{"formula": "B2 NiAl", "sg": "Pm-3m", "xc": "r2SCAN + Boltzmann transport", "remark": "this method missed its lab check", "phonon-limited electrical resistivity at 295 K [μΩ·cm]": 5.29, "phonon-limited electrical resistivity at 373 K [μΩ·cm]": 6.91, "phonon-limited electrical resistivity at 673 K [μΩ·cm]": 12.9}
{"formula": "SiN* → N* + Si* on Ru(0001)", "xc": "optB88-vdW//rev-vdW-DF2", "remark": "the same calculation in rev-vdW-DF2 missed its lab check", "transition-state energy relative to the adsorbed reactant [eV]": 0.34}
{"formula": "reaction Mo(CH2CHCH2)Cp(CO)2* → MoCp(CO)2* + CH2CHCH2* on Mo(110) precovered with 4.6 H per nm²", "case": "surface cell area 1.75 nm²", "xc": "optB88-vdW//rev-vdW-DF2", "remark": "the same calculation in rev-vdW-DF2 missed its lab check on clean surfaces' barriers; only an estimate, as no saddle converged; the clean surface's value is doubtful", "ΔEa,app (covered − clean), with gas-phase reference states [eV]": 0.08}
{"formula": "the reaction ZnF* + H* → Zn* + HF* on Rh(111)", "xc": "RPBE//rev-vdW-DF2", "remark": "the saddle is only one stage's, and another may be higher; DFT didn't follow the whole path", "transition-state energy relative to the separately adsorbed reactants [eV]": 1.03}
{"formula": "the gas-phase dissociative electron attachment e⁻ + FeOF2 → FeF2 + O⁻", "xc": "r2SCAN-D4//ωB97X-D3(BJ)", "remark": "not checked against measurements; the double hybrid and the other functionals disagree", "0 K thermochemical limit for the reaction [eV]": 1.72}
{"formula": "InGaZnO4 (IGZO)", "sg": "P2/m, monoclinic", "case": "Al_Ga–O_i, Ga and Zn ordered in rows, charge -2, atom: Ga with 5 O at 1.87 to 1.97 Å, 1.9 Å from the defect", "xc": "r2SCAN", "net Bader charge on Ga in the ground state [e]": 1.92, "Δq_Bader(Ga) relative to the pristine bulk [e]": -0.01}
{"formula": "amorphous Al2O3 with 7.2 OH per nm²", "case": "reaction O-[C3H9Si]* + MoO2Cl2 → O-MoOCl2(O[C3H9Si])* at a full inhibitor layer of (dimethylamino)trimethylsilane (bound by SiMe3(NMe2) + H* → SiC3H9* + C2H7N; 2.7 per nm²), less one molecule per cell,, 1.11 nm² cell, gas at 10 Pa", "xc": "transition-state theory on optB88-vdW//r2SCAN+rVV10", "remark": "not checked against measurements; from a constrained structure, not a true saddle; one patch of a glass that a learned potential made; the slab has a lower form; with estimated vibrations", "decadic logarithm of the rate coefficient in s⁻¹ for reaction out of the adsorbed state at 400 °C": 0.5}
{"formula": "non-crystalline In–Ga–Zn oxide with [In]:[Ga]:[Zn] = 3:2:1", "case": "Ga atom (neighbours O at 1.83, 1.84, 1.86 and 1.88 Å; nearest metal Zn at 2.88 Å), melt-quench model no. 1, without defects", "xc": "LAK ΔSCF on r2SCAN geometries", "remark": "not checked against measurements; a learned potential made the glass", "Ga 2p core-level binding energy shift relative to the Ga average in the defect-free film [eV]": 0.06}